Q: What does r²SCAN+rVV10 give for a B atom (bonded to 3 H, and to O of the surface) of intact adsorbed BH3 on trimethylsilylated α-cristobalite SiO$_{2}$(101) (2.4 OSiMe3/nm², 2.4 OH/nm²) (coverage = 0.61/nm2) (remark: one of several forms of this termination; at best metastable, as a reacted form is lower)?
A: The shortest B-H bond distance is 1.20 angstrom, the longest B–H bond is 1.21 angstrom, the length of the B-O bond to the substrate is 1.68 angstrom and the Δz above the uppermost heavy atom of the adsorbate-free surface is -2.1 angstrom.